Calculations on a C atom (bonded to 3 H and C) of intact adsorbed Si(nPr)(OMe)3 on O(2×2)/Ru(0001) surface with hcp-site O at 1/4 ML coverage (coverage 0.57 per nm²) with PBEsol ΔSCF on r2SCAN+rVV10 geometries (remark: its lab check passed, but had no case like this) yield a C 1s core-level binding energy (CLBE, Fermi-level reference, aligned to one measured peak) of 284.43 eV.
With HSE06 hybrid DFT, we obtain for a manganese–gold defect pair (Mnᵢ–Au_Si) in Si (silicon) (in its lowest form at each charge) a Fermi level above EV at which the stable charge state changes between +1 and 0, for a hydrostatic volume change of -1.5% of 0.476 eV, a Fermi level above EV at which the stable charge state changes between +1 and 0, for a hydrostatic volume change of +1.5% of 0.474 eV, a thermodynamic transition level +1/0 above the valence band edge for -2% biaxial strain on (001), in the most stable defect orientation of 0.374 eV, a thermodynamic transition level +1/0 above the valence band edge for +2% biaxial strain on (001), in the most stable defect orientation of 0.234 eV, a thermodynamic transition level (+1/0) relative to the valence band maximum, uniaxial stress along [110] giving -1% strain, energetically preferred orientation of 0.371 eV and a thermodynamic transition level (+1/0) relative to the valence band maximum, uniaxial stress along [110] giving +1% strain, energetically preferred orientation of 0.448 eV.